Calculated properties

Task: estimate the SCAN result for a freestanding sheet of Sn2AsBr [No. 31] (1 layer).
Answer: ionization energy 5.29 eV

Q: What does SevenNet-l3i5 (machine-learned potential) give for HfSiC2 [No. 160]?
A: The volume is 13.6 Å³/atom.

Q: What does PBE+D3(BJ) give for CdHg2Zn5S8 [No. 6]?
A: The volume is 21.4 Å³/atom.

Task: estimate the PBE0@PBE result for a freestanding sheet of In2Te5 [No. 36] (1 layer).
Answer: computed band gap 2.39 eV

Q: What does B3LYP give for the (110) surface of Cd2V2O7 [C2/m] (5.5 Å film)?
A: The computed band gap is 4.36 eV.

Task: estimate the rSCAN result for the (001) B1 ZnO surface (6.4 Å film).
Answer: computed band gap 1.28 eV
As measured, bulk ZnO (wurtzite, P63mc) has a band gap of 3.2 eV.

Q: What does PET-OMAD-S (machine-learned potential) give for CdHgSSe [No. 156]?
A: The lowest optical phonon at the zone centre (negative if imaginary) is 26.34 cm⁻¹.

Q: What does DFT (PBE) give for the (001) perovskite BaZrS3 surface (10.4 Å film) (remark: doubtful: it includes the strain energy of another functional's geometry)?
A: The surface energy is 0.52 J/m2.

Task: estimate the PBE+D3(BJ) result for LuAl3O6 [No. 146].
Answer: computed widest gap near the Fermi level 5.151 eV and computed gap between filled and empty levels 5.151 eV

Task: estimate the DFT (PBEsol) result for the (111) TaRu3 surface [No. 221] (8.9 Å film).
Answer: density of states within about 0.2 eV of the Fermi level 1.036 states/eV per atom

Task: estimate the DFT (PBE) result for a neutral Mo vacancy in WMoS2Te2 [No. 187] (24-atom cell, from the pure elements) (remark: doubtful: it includes the strain energy of another functional's geometry).
Answer: formation energy 2.55 eV

Task: estimate the DFT (PBE) result for Ga substituting for Al (next to 9 Al and 3 Mo) in MoAl5 [R-3c] (3.33% Ga).
Answer: density of states within about 0.4 eV of the Fermi level 0.252 states/eV per atom